Computed values

compound; case; theory; remark; result
0.25 ML O(hcp)/Ru(0001)-(2×2); "surface Ru atom (bonded to O and 9 Ru, and to N of the adsorbate; 1.1 Å below the adsorbate-free surface's top heavy atom; one of 2 alike) beside intact adsorbed benzotriazole, surface concentration Γ = 0.99 nm⁻²"; r2SCAN on r2SCAN+rVV10 geometries; -; "Bader charge of Ru (ground state) 0.33 e; Bader charge of Ru (with the core hole, counting its charge) 0.01 e"
Ti at the Σ3 (111)[1-10] symmetric tilt grain boundary in bcc Mo; substituting for Mo, 2.91 solute atoms per nm²; LAK + Landauer transport; "the same calculation in r2SCAN missed its lab check on pure metals' clean boundaries; the solute hardly binds there; the solute's site lies off the boundary plane; may not be converged"; "specific resistance added to the clean boundary's 0.040 fΩ m²; specific resistance 0.847 fΩ m²; mean electron reflection probability 49.6 %; Landauer conductance per area 0.5859 ×10¹⁵ S/m²"
scission of CH3O* into HCHO* and H* on γ-TiAl(110) terminated by Al; -; r2SCAN+rVV10//rev-vdW-DF2; "the same calculation in rev-vdW-DF2 missed its lab check; the slab's lower magnetic state isn't used"; activation barrier from the adsorbed reactant 1.46 eV
single gas-phase pair of neutral P and La atoms; lowest state found, positive when the dipole vector (− to +) points toward La; scalar-relativistic r2SCAN; -; "dipole moment (0.25 Å apart) 0.53 D; dipole moment (0.3 Å apart) -5.32 D; dipole moment (0.35 Å apart) -5.22 D; dipole moment (0.4 Å apart) -5.09 D; dipole moment (0.45 Å apart) -4.88 D; dipole moment (0.5 Å apart) -1.71 D"